DFT-r2SCAN predicts that Nb$_6$InBi (Pm$\bar{3}$) has a total magnetic moment per atom of 0.08 Bohr magnetons per atom.
r2SCAN+rVV10 predicts that K2Pb2USe6 (C2/m) has an avg. Bader charge (K) of 0.81 e, an avg. Bader charge (Pb) of 0.96 e, an avg. Bader charge (U) of 1.99 e and an avg. Bader charge (Se) of -0.92 e.
DFT-r2SCAN predicts that V2Pd5Pt (Pbam) has a largest sphere-integrated spin magnetic moment of 1.79 Bohr magnetons and a ΔE (lowest non-altermagnetic order minus lowest altermagnetic order) of -44 meV per magnetic atom.
DFT-r2SCAN predicts that Ba$_2$AcIrO$_6$ (C2/m) has an avg. Bader charge (Ba) of 1.57 e, an avg. Bader charge (Ac) of 2.20 e, an avg. Bader charge (Ir) of 2.07 e and an avg. Bader charge (O) of -1.24 e.
r2SCAN+U predicts that NiCoGeO$_4$ (Imma) has a formation energy from the elements of -1.58 eV/atom.
DFT-r2SCAN gives Ba3Pb2(BO3)3Br (C2221) a DOS effective mass m$_d$* of the conduction band of 5.1 m_e, a N$_C$ (300 K) of 2.9e+20 cm^-3, an energy distance from the lowest conduction band to the next of 0.02 eV, a hole eff. mass of 1.3 m_e, a hole density-of-states effective mass of 1.3 m_e and a N$_v$ at room temperature of 3.7e+19 cm^-3.
DFT-r2SCAN gives Pd$_8$Au$_2$Te (Immm) a L* of 80, a color coordinate a* of 2, a CIE b* of 3 and a C* of 4.
DFT-r2SCAN predicts that MnCoGe$_4$ (I4/m) has a Drude plasma energy ħΩ_p of 2.82 eV, a √⟨v_F²⟩ of 4.56 ×10⁵ m/s, a bulk resistivity × electron mean free path of 30.9 ×10⁻¹⁶ Ω m², a minimum unscreened plasma frequency of 2.71 eV, a maximum plasma frequency of 2.88 eV and a resistivity–mean free path product along the best axis of 30.1 ×10⁻¹⁶ Ω m².
DFT-r2SCAN gives MnIn$_2$PuO$_8$ (Cmmm) a magnetization of 0.40 T.
r2SCAN+rVV10 gives CsAg$_2$LaCl$_6$ (C2/c) an E above hull of 131 meV per atom, a cohesive energy of 3.69 eV/atom and a mass per unit volume of 3.68 g/cm3.
r2SCAN+rVV10 shifted to the HSE06 gap predicts that BaCu$_2$Sb$_2$Se$_6$ (P$\bar{1}$) has a refractive index (589 nm, 48° from c) of 3.17, a refractive index at 589 nm in a direction 29° from the a axis of 3.69 and a refractive index at 589 nm in a direction 29° from the b axis of 3.67.
DFT-r2SCAN gives YPdPtAl (P$\bar{6}$m2) an interband contribution to ε$_2$ at 3 eV of 10 and an interband contribution to ε$_2$ at 5 eV of 5.7.
DFT-r2SCAN predicts that LiRuF4 (P21/c) has an electron effective mass along b of 14 m_e, an effective electron mass at 8° to the c direction of 20 m_e and an electron effective mass m* along a direction tilted 8° from the reciprocal axis a* of 32 m_e.
DFT-r2SCAN predicts that CaPdZn$_2$Ge (Imm2) has a Ge 4p PDOS per atom integrated over occupied states of 3.8 and a band center ε_4p − E$_F$ of occupied Ge states of -2.82 eV.
DFT-r2SCAN predicts that ordered K$_{1.5}$Li$_{0.5}$ZnH$_4$ (P$\bar{3}$m1) has a C11 of 46.3 GPa, a C12 of 16.1 GPa, a C13 of 5.9 GPa, a C33 of 52.9 GPa, a C44 of 12.1 GPa and a C14 of 0.9 GPa.
DFT-r2SCAN predicts that Sr$_2$Pt$_5$B$_4$ (C2/m) has an interband contribution to ε$_2$ at 0.5 eV of 45, an interband contribution to ε$_2$ at 0.75 eV of 25, an interband contribution to ε$_2$ at 1 eV of 27, an interband contribution to ε$_2$ at 1.25 eV of 22, an interband contribution to ε$_2$ at 1.5 eV of 19 and an interband contribution to ε$_2$ at 2 eV of 15.
DFT-r2SCAN predicts that Ba$_2$LaPt$_4$Sn$_3$ (P$\bar{4}$m2) has a Ba-5d N(E$_F$) per eV per Ba atom of 0.52, a La-5d N(E$_F$) per eV per La atom of 0.58, a La-4f N(E$_F$) per eV per La atom of 0.070, a Pt-5d N(E$_F$) per eV per Pt atom of 0.23, a Sn-5s N(E$_F$) per eV per Sn atom of 0.040 and a Sn-5p N(E$_F$) per eV per Sn atom of 0.52.
r2SCAN+rVV10 gives Rb$_2$CaThS$_4$ (P2/m) an avg. Bader charge (Rb) of 0.80 e, an avg. Bader charge (Ca) of 1.53 e, an avg. Bader charge (Th) of 2.37 e and an avg. Bader charge (S) of -1.37 e.
DFT-r2SCAN predicts that Sc$_4$Nb$_2$Ge$_3$C$_3$ (C2/c) has a Drude plasma energy ħΩ_p of 2.68 eV, a √⟨v_F²⟩ of 3.41 ×10⁵ m/s, a bulk resistivity × electron mean free path of 24.9 ×10⁻¹⁶ Ω m², a minimum unscreened plasma frequency of 1.65 eV, a maximum plasma frequency of 3.28 eV and a resistivity–mean free path product along the best axis of 17.5 ×10⁻¹⁶ Ω m².
r2SCAN+rVV10 predicts that C$_{13}$H$_{10}$N$_2$O$_4$ (P2$_1$) has a formation energy from the elements of -0.17 eV/atom.
r2SCAN+rVV10 shifted to the HSE06 gap predicts that NaGaSn$_2$Br$_6$ (R3) has a n(E ⊥ c) at 589 nm of 2.34 and a RI at 589 nm (along c) of 2.28.
DFT-HSE06 gives BaSrNiWO$_6$ (F$\bar{4}$3m) a highest Ni on-site moment magnitude within atom-centered spheres of 1.74 Bohr magnetons.
DFT-r2SCAN predicts that Cu$_5$Au$_2$Ga (I4/mmm) has a Cu 3d PDOS per atom integrated over occupied states of 9.8, a band center ε_3d − E$_F$ of occupied Cu states of -3.03 eV, an Au 5d PDOS per atom integrated over occupied states of 9.7, a band center ε_5d − E$_F$ of occupied Au states of -4.82 eV, a Ga 4s PDOS per atom integrated over occupied states of 1.3 and a band center ε_4s − E$_F$ of occupied Ga states of -7.35 eV.
r2SCAN shifted to the HSE06 gap predicts that DyCuS$_2$ (Pnma) (remark: 4f levels left out) has a computed absorption onset energy minus bandgap of 0.31 eV, a direct optical absorption onset E$_{onset}$ at 10 μm⁻¹ of 3.26 eV, an α$_{direct}$ at λ = 589 nm of 0.00 per μm and a photovoltaic efficiency limit of a 0.5 μm film from direct optical transitions of 5.3 %.